Simulation summary

compound; symmetry; case; method; remark; result
hydroxylated (-111) face of monoclinic-phase HfO2 bearing 2.3 terminal and 2.3 bridging OH groups per square nanometer; -; "surface O atom (bonded to 2 Hf, and to S of the adsorbate; 0.9 Å below the adsorbate-free surface's top heavy atom) beside adsorbed atomic S, adsorbed at a surface density of 0.76 × 10¹⁴ per cm²"; HSE06 ΔSCF on r²SCAN+rVV10 geometries; "its lab check passed, but had no case like this; a bond of the surface opens"; "BE(O 1s) relative to E_vac of the surface prior to adsorption (single-line experimental calibration) 536.68 eV; ΔBE(O 1s) vs. the substrate peak 1.49 eV"
clean α-quartz SiO2(0001), reconstructed with Si–O–Si bridges; -; "N atom (in C9H24HfN3; bonded to 2 C and Hf; one of 3 alike) of the adsorbed product of the step Hf(NEtMe)4 → Hf(NEtMe)3* + NEtMe*, adsorbed at a surface density of 0.70 × 10¹⁴ per cm²"; r²SCAN on r²SCAN+rVV10 geometries; the product may have lower forms; "Bader effective charge of nitrogen in the ground state -1.32 e; QTAIM charge of N in the presence of the core hole, including the hole's charge -1.20 e; change in adsorbate Bader electron population from the ground state to the core-hole state (overestimates electron transfer) 0.11; full span of initial-state N 1s XPS shifts within the set of like atoms (highest − lowest) 0.09 eV"
bare non-crystalline InGaZnO4; -; one impact of a neutral 25 eV H atom, incidence along the normal, b = 1.69 Å to O at the top and b = 0.10 Å to In at depth 1.2 Å below the top, aimed 0.1 Å from the highest In atom, slab at 0 K, when the force on the projectile is greatest; r²SCAN+rVV10 on r²SCAN geometries; "not checked against measurements; the pseudopotentials make the closest collision's repulsion too high; one trajectory, not a mean; a learned potential made the glass"; potential energy V (zero for the slab at rest with the projectile far away) 24.61 eV
GaAlAs2 (space group P-4m2) in which C replaces 6.25% of the Ga atoms (6.8×10²⁰ cm⁻³); -; ordered alloy, neutral dopants in a periodic supercell, undoped r2SCAN lattice parameters, without SOC; LAK on r²SCAN geometries; not checked against measurements; "theoretical mean energy of the minority-spin in-gap impurity band above the valence band maximum 1.49 eV; theoretical E_min − EV for the minority-spin impurity band in the band gap 0.98 eV; theoretical in-gap impurity band (IB) upper edge for minority spin (VBM = 0) 1.64 eV; electron filling of the in-gap impurity band (minority spin) 11 %; C character of the minority-spin in-gap impurity band 20 %; contribution of the atoms neighboring C to the minority-spin in-gap impurity band 34 %"
zircon-type ZrSiO4; -; N–N defect pair (N_O–N_O), charge +1, spin 1/2, about C1 symmetry, nucleus: Zr with 6 O at 2.06 to 2.42 Å and 2 N at 2.16 to 2.25 Å, 2.16 Å from the atom with the most spin; PBEsol on HSE06 geometries; a lower, rearranged state exists; "⁹¹Zr nuclear quadrupole coupling constant (NQCC) -34.3 MHz; site spin magnetisation (Voronoi-cell integration) 0.013 electrons"
ordered Hf0.5Zr0.5O2; Pc; vacancy–Sc defect pair (V_O–Sc_Hf), atomically ordered alloy, global-minimum geometry for each charge state q; DD-r²SCAN; not checked against measurements; "P_min (q = +1, EF at VBM), lowest principal value of the elastic dipole tensor Pij (P > 0 for expansion) -5.3 eV; second-largest principal value of the elastic dipole tensor Pij at q = +1 with the Fermi level at the valence band edge (positive sign for expansion) 2.4 eV; highest elastic dipole principal value for the defect with charge +1, Fermi level at the top of the valence band (expansion positive) 4.6 eV"
ordered In0.25Al0.75As; P-43m; Rh at the In position (Rh_In), ordered phase of the alloy; DD-RSH-CAM; -; "distance between Rh and its nearest neighbor As in the -1 charge state 2.48 Å; displacement of Rh from the lattice site in charge state -1 0.00 Å; distance between Rh and its nearest neighbor As in the -2 charge state 2.45 Å; displacement of Rh from the lattice site in charge state -2 0.21 Å"
Ir(111), with a quarter layer of O in fcc hollows (2×2); -; "surface Ir atom (bonded to 9 Ir, and to Cl and Nb of the adsorbate; 1.2 Å below the adsorbate-free surface's top heavy atom) beside reacted NbCl5 (split into Cl4Nb (on Ir and O) and Cl (on Ir)), coverage 0.98 per nm²"; RPBE ΔSCF on r²SCAN+rVV10 geometries; "its lab check passed, but had no case like this; other products may be lower"; "Ir 4f7/2 core-level binding energy relative to EF (calibrated against one experimental peak) 60.46 eV; ΔBE(Ir 4f7/2) vs. the substrate peak -0.34 eV"
amorphous GaZnO_x (Ga/Zn = 2/1); -; "O atom (bonded to 2 Ga and 1 Zn; 2.87 Å from the defect) at an O vacancy (charge +2; the missing O was bonded to 2 Ga and 1 Zn; nearest metals Zn at 2.4 Å, Ga at 2.5 Å, Ga at 2.8 Å, Ga at 2.9 Å and Zn at 3.3 Å)"; HSE06 on r²SCAN geometries; "such values missed their lab check; a learned potential made the glass"; ¹⁷O C_Q 5.98 MHz
(112) slab of tetragonal WSi2 with one Nb atom substituted at the W site 1.2 Å below its Si-terminated surface; -; -; r²SCAN+rVV10 on rescaled rev-vdW-DF2 geometries; the same calculation in rev-vdW-DF2 missed its lab check on pure metals; "reaction energy ΔE for host + Nb(s) → Nb-substituted host + W(s) -0.58 eV; segregation energy ΔE_seg referenced to a like site 5.1 Å beneath the surface (negative values favour this site) -0.28 eV"
Si(100)-(2×1), with one H on each dimer atom; -; one impact of a neutral 50 eV Ar atom, incident at 55° from the normal, on a line that passes 1.07 Å from H 1.4 Å above the top and 1.85 Å from Si at the top, slab at 0 K; r²SCAN molecular dynamics; one trajectory, not a mean; "Ar projectile depth at deepest penetration (from the topmost host atom, positive downward) 0.35 Å; shortest distance reached between the projectile and any hydrogen atom 1.68 Å; shortest distance reached between the projectile and any silicon atom 1.50 Å; largest recoil energy imparted to any one silicon atom of the target 19.20 eV; largest recoil energy imparted to any one hydrogen atom of the target 2.17 eV"
amorphous In-Ga-Zn oxide (In:Ga:Zn = 1:1:2); -; In atom (bonded to 4 O at 2.06 to 2.16 Å), defect-free, quenched sample 8; HSE06 on r²SCAN geometries; "such values missed their lab check, which had only other elements; a learned potential made the glass"; C_Q(¹¹⁵In) -268 MHz
amorphous HfO2 and amorphous SiO2 between TiN(001) electrodes with 1.7 more O per nm²; -; "Ti atom (bonded to 1 O at 2.02 Å and 4 N at 2.04 to 2.17 Å; 2.2 Å from the defect's centre; in the electrode's outer plane against the amorphous HfO2) at an N vacancy (in the electrode's outer plane against the amorphous HfO2) in a stack"; PBEsol ΔSCF on r²SCAN geometries; "atoms' shifts narrowly missed their lab check; one small model of the interface; the stack has a lower, rebuilt form"; "Fermi-level-referenced Ti 2p3/2 binding energy (calibrated with one measured line) 455.50 eV; Ti 2p binding energy shift with respect to the average peak position within the electrode without the defect -0.07 eV; Ti 2p initial-state shift with respect to the average binding energy in the electrode interior of the defect-free stack -0.01 eV; final-state (FS) part of the titanium 2p photoemission shift from the average line inside the electrode before the defect is introduced -0.06 eV"
amorphous In-Ga-Zn oxide (In:Ga:Zn = 2:1:2); -; hydroxyl's O at interstitial H (charge +1); r²SCAN ΔSCF; "a learned potential made the glass; without the cell's charged background, about 0.2 eV higher per unit of positive charge; some sites aren't minima in HSE06; some sites include a lasting rearrangement of the glass"; "O 1s core-level shift (CLS) averaged over 28 sites and referenced to the mean O binding energy in the defect-free film 1.43 eV; minimum ΔEB(O 1s) over 28 sites, referenced to the mean for O in the defect-free film 0.78 eV; highest of 28 site-resolved oxygen 1s binding-energy shifts, with the oxygen mean in the defect-free film taken as zero 2.43 eV; average O 1s chemical shift for oxygen bonded to 2 In (4 sites, relative to the mean oxygen binding energy in the defect-free film) 1.10 eV; O 1s core-level shift (CLS) from the mean O 1s binding energy of the defect-free film, averaged over the 3 sites with 2 In and 1 Ga nearest neighbours 1.30 eV; O 1s core-level shift (CLS) from the mean O 1s binding energy of the defect-free film, averaged over the 6 sites with 2 In and 1 Zn nearest neighbours 1.29 eV"
a shorted capacitor of polar (Pca21) ZrO2 (111) between Au(111) electrodes; -; 6 cation planes thick, fcc Au strained to fit the film, abrupt single-domain model, polarization counted from cubic fluorite; TASK on r²SCAN+rVV10 geometries; "the same calculation in r2SCAN+rVV10 missed its lab check; the electrode is strained by up to 6.8%; an electrode reconstructed; includes any change in the interface's bonding"; ΔφBn on switching P from pointing toward the electrode to pointing away from it 0.40 eV
adsorbate-free Co(0001) surface; -; ordered monolayer of the carboxylic acid C11H5F17O2 (R-COOH → RCOO* + ½ H2, R = 1H,1H,2H,2H-perfluorodecyl), grafting density 2.72 molecules/nm², 1 per simulation cell; rev-vdW-DF2; "this kind of calculation missed its lab check; such tilts were far too large"; tail-group tilt (from surface normal) 46 degrees
amorphous InZnO_x (In/Zn = 2/1); -; "H atom (neighbours In at 1.82 Å (which has 5 O), In at 1.87 Å (5 O); nearest O at 2.56 and 2.72 Å) at interstitial H (charge -1; as H on metal; nearest metals In at 1.8 Å, In at 1.9 Å, Zn at 2.6 Å, In at 3.2 Å and Zn at 3.5 Å)"; DFT-r2SCAN; "such values missed their lab check, which had only other elements; a learned potential made the glass; usually not the lowest form at this charge"; "C_Q(²H) 0.078 MHz; EFG asymmetry parameter η 0.10"
β-gallium(III) oxide; C2/m; Ge–Be defect pair (Ge_Ga–Be_Ga), charge +1, spin 1/2, on the Ga site with 4 O at a mean 1.84 Å and the Ga site with 4 O at a mean 1.84 Å, about C1 symmetry, nucleus: O with 1 Be at 1.90 Å and 2 Ga at 2.09 to 2.12 Å, with the most spin; r²SCAN on HSE06 geometries; -; "CQ(¹⁷O) -12.6 MHz; site spin magnetisation (Voronoi-cell integration) 0.840 electrons"
(0001)-oriented β-Si3N4 with 6.0 NH2 and 6.0 NH surface species per nm²; -; "band of the Si-N stretch of NH bonded to Hf and Si (mixed with the motion of the slab's own bonds; twist of NH2 bonded to Hf and Si; 2 modes per cell) at the reacting site before the step N-Hf(NH2)(NMe2)2* + NH3 → N-Hf(NH2)2(NMe2)* + HNMe2 (earlier: Hf(NMe2)4 binds at N-H and loses NMe2 as HNMe2, then NH3 replaces the grafted group's NMe2 with NH2, releasing HNMe2), 1.5 nm² surface cell"; rev-vdW-DF2; not checked against measurements; out-of-plane IR intensity per cell 95 km/mol
amorphous In-Ga-Zn-O (In:Ga:Zn = 4:1:1); -; nearest metal to an H on metal at an O vacancy holding one H (charge +1); r²SCAN ΔSCF; "not checked against measurements; a learned potential made the glass; without the cell's charged background, about 0.2 eV higher per unit of positive charge; some sites include a lasting rearrangement of the glass"; "In 3d XPS binding-energy shift from the element's average in the defect-free film (mean over 14 In-occupied sites) 0.19 eV; lowest In 3d chemical shift from the mean indium binding energy in the defect-free film (14 sites where the atom is indium) -0.09 eV; In 3d core-level binding energy shift relative to the In average in the defect-free film (maximum over 14 sites where the atom is In) 0.49 eV; In 3d core-level shift (CLS) from the mean In 3d binding energy of the defect-free film, averaged over the 6 sites with 4 O and 1 H nearest neighbours 0.19 eV; In 3d core-level shift (CLS) from the mean In 3d binding energy of the defect-free film, averaged over the 8 sites with 5 O and 1 H nearest neighbours 0.20 eV"
atomic N adsorbed on the clean W-terminated WC(0001) surface; -; adsorbate surface density 1.14 × 10¹⁸ m⁻²; RPBE; the same calculation in r2SCAN+rVV10 missed its lab check; "binding energy to the surface (negative if bound) -6.69 eV; adsorption energy per half N2 molecule consumed, free N2 as reference -1.63 eV"
polar orthorhombic (Pca21) Hf0.5Zr0.5O2 with Mg on 6.25% of the cation sites and compensating vacancies on 3.12% of the O sites; -; clamped to the polar phase's (001) plane at +2% biaxial strain, in its own lowest orientation, one quasi-random Hf15Zr15Mg2O62 cell; DFT-r2SCAN; not checked against measurements; "minimum pseudocubic lattice parameter 5.002 Å; intermediate-length cell edge in the pseudocubic setting 5.157 Å; maximum pseudocubic lattice parameter 5.341 Å"
amorphous InZnO_x (In/Zn = 1/2); -; "In atom (bonded to 5 O; 3.49 Å from the defect) at an O vacancy holding one H (charge -1; as H on metal; the missing O was bonded to 2 In and 2 Zn; nearest metals Zn at 1.9 Å, In at 2.1 Å, Zn at 2.4 Å, In at 2.5 Å and Zn at 2.9 Å)"; LAK on r²SCAN geometries; "such values missed their lab check, which had only other elements; a learned potential made the glass; it may ionize in a larger cell; metals trap two of the electrons, and in HSE06 such forms are almost never as stable as charge +1; includes a lasting rearrangement of the glass"; C_Q(¹¹⁵In) -233 MHz
cubic BAs; F-43m; Sb on B's site, net spin 0 μB at charge +2 and 1 μB at charge +1; DFT-r2SCAN; such energies were too low in their lab check; "Eem for electron capture at q = +2 (vertical, if radiative) 0.66 eV; E_opt (vertical), electron photoionization to the conduction band from charge +1 0.81 eV; vertical transition energy for radiative hole capture, initial charge state +1 0.56 eV; vertical optical ionization energy, hole to the valence band, initial charge state +2 0.71 eV"
gas-phase dissociative ionization of the LaCl3–tetrahydrofuran complex to LaCl3⁺, free neutral THF and 2 electrons; -; thf: tetrahydrofuran; ωB97M-V//ωB97X-D3(BJ); not checked against measurements; Eth (thermochemical, 0 K) 11.50 eV
α-gallium(III) nitride; -; Be–B defect pair (Be_i–B_Ga), charge +1, spin 1/2, about Cs symmetry, nucleus: Ga with 4 N at 1.93 to 1.95 Å, 4.81 Å from the atom with the most spin, mean of 2 alike; r²SCAN on HSE06 geometries; this charge is never the stable one; "⁶⁹Ga nuclear quadrupole coupling eQV_zz/h 2.77 MHz; site spin magnetisation (Voronoi-cell integration) 0.006 electrons"
interstitial O near the SiO2/Al0.25Ga0.75N interfaces on both polar faces; -; 5.1 Å into the Al0.25Ga0.75N from interface 2, the N face, (000-1), of Al0.25Ga0.75N against SiO2, bonded to 2 Al + 2 Ga at charge +2, bonded to 3 Al at charge -2; DFT-HSE06; one site in one model; "total spin moment in charge state -2 0.00 μB; closest-neighbor bond length of the O atom, to Al, charge state -2 1.765 Å; IAO charge of the O atom, charge state -2 -0.98 e"
amorphous Ga-Zn oxide (Ga:Zn = 5:1); -; "H atom (of a hydroxyl; nearest O at 0.974 and 1.92 Å; its O has Ga at 1.99 Å (which has 5 O), Zn at 2.09 Å (5 O)) at interstitial H (charge -1; as a hydroxyl; nearest metals Ga at 2.5 Å, Ga at 2.5 Å, Ga at 2.5 Å, Zn at 2.6 Å and Ga at 3.2 Å)"; LAK on r²SCAN geometries; "such values missed their lab check, which had only other elements; a learned potential made the glass; metals trap two of the electrons"; "C_Q(²H) 0.265 MHz; EFG asymmetry parameter η 0.02"
H-terminated Ge(100)-(2×1) with one H per dimer atom; -; reaction Ge-H* + AlCl3 → Ge-Cl* + AlHCl2 (ligand's swap with surface hydrogen), 1.28 nm² supercell; r²SCAN+rVV10; -; "difference in zero-point energy between the transition state and the adsorbed state -0.02 eV; ZPE correction to the transition state energy, referenced to the separated reactants 0.00 eV; ΔE_ZPE of adsorption, prior to reaction 0.02 eV; zero-point correction to ΔE_rxn, from the separated reactants to the separated products -0.03 eV"
amorphous In-Ga oxide (In:Ga = 1:1); -; O atom (neighbours Ga at 1.89 Å (which has 5 O), Ga at 1.89 Å (5 O), In at 2.17 Å (6 O)), defect-free, quenched sample 8, 1 eV broadening, energy scale calibrated to ZnO's measured peak; r²SCAN with half a core hole; "such values missed their lab check; a learned potential made the glass"; "rising-edge energy at 0.25 Mb in the O K-edge absorption spectrum 531.76 eV; intensity-weighted mean energy of the O K-edge absorption (528–548 eV) 539.22 eV; energy of the 1st of 3 peaks in the oxygen K-edge X-ray absorption spectrum 533.5 eV; O K-edge photoabsorption peak location (no. 2 of 3) 536.7 eV; position of the 3rd of 3 oxygen K-edge X-ray absorption peaks 541.2 eV"
gaseous AsOCl2; -; name: dichlorooxoarsenic; binary-encounter-Bethe (BEB) theory on G0W0 levels//ωB97X-D3(BJ); this method missed its lab check; maximum total electron-impact ionization cross section 11.4 Å²
*Co(CO)3(NO) decomposition to *Co(CO)3 + *NO over the Si-terminated (111) facet of CoSi2 already covered by 5.4 Co adatoms per nm²; -; supercell area of 1.12 nm²; harmonic transition-state theory on rev-vdW-DF2; "this method missed its lab check on clean surfaces' barriers; an adsorbed state may be short-lived; it may split as it lands; may be too fast, as any rise to the separated fragments isn't counted"; "log10(k1/s⁻¹), forward step, T = 200 °C 5.4; log10(k1/s⁻¹), forward step, T = 300 °C 6.8; log10(k1/s⁻¹), forward step, T = 400 °C 7.8"